First-principles data

We ran DFT (r2SCAN) on MgRu$_{2}$Sn [#225] and found that its calculated band gap E$_{g}$ is 0.00 eV.
When Ca3In2Te4 [P-3m1] is calculated with DD-RSH-CAM with spin-orbit coupling, the calculated band gap E$_{g}$ is 0.92 eV.
When Ti$_{4}$VGaTe$_{2}$ [#140] is calculated with DFT (r2SCAN), the calculated band gap E$_{g}$ is 0.00 eV.
When Hf$_{2}$BrCl$_{5}$ [#38] is calculated with hybrid DFT (HSE06), the calculated band gap E$_{g}$ is 0.76 eV.
When YRhTe [#216] is calculated with hybrid DFT (HSE06), the calculated band gap E$_{g}$ is 0.89 eV.
We ran hybrid DFT (HSE06) on Rb$_{2}$AgRhBr$_{6}$ [#164] and found that its calculated band gap E$_{g}$ is 2.20 eV.
When V$_{2}$WRuP$_{4}$ [#4] is calculated with DFT (r2SCAN), the calculated band gap E$_{g}$ is 0.00 eV.
We ran HSEsol on K2TeCl6 [P21/c] and found that its calculated band gap E$_{g}$ is 3.62 eV.
We ran hybrid DFT (HSE06) on KLi$_{2}$CuO$_{2}$ [#12] and found that its calculated band gap E$_{g}$ is 3.60 eV.
When CsSmCdSe3 (Cmcm) is measured, the band gap is 2.47 eV (single crystal, (010) face). When CsSmCdSe$_{3}$ [#63] is calculated with DFT (r2SCAN) (remark: 4f levels left out), the calculated band gap E$_{g}$ is 2.58 eV.
We ran DFT (r2SCAN) on TaMnB$_{4}$ [#191] and found that its calculated band gap E$_{g}$ is 0.00 eV.
When BiSnI$_{2}$ [#166] is calculated with hybrid DFT (HSE06), the calculated band gap E$_{g}$ is 0.60 eV.
When SrAg$_{2}$As$_{2}$ [#139] is calculated with hybrid DFT (HSE06), the calculated band gap E$_{g}$ is 0.00 eV.
We ran hybrid DFT (HSE06) on FrCuNpTe$_{3}$ [#63] and found that its calculated band gap E$_{g}$ is 1.01 eV.
When Ag2SnTe2 [R-3m] is calculated with HSEsol, the calculated band gap E$_{g}$ is 0.63 eV.
When B$_{3}$P [#166] is calculated with DD-r²SCANH, the calculated band gap E$_{g}$ is 4.51 eV.